Simulation summary

a Ga vacancy with added 2 H near the interface of Al2SiO5 on GaN(0001), 3.5 Å into the GaN from interface 1, the Ga face, (0001), of GaN against Al2SiO5; r²SCAN (remark: one site in one model; the defect moves or rebonds away from this site; includes a wider rearrangement of the stack; an unsure charge correction; not checked against measurements); binding energy (positive if bound) relative to 2 separate atoms of interstitial H 5.1 Å into the GaN (Fermi level at the VBM of GaN): 2.73 eV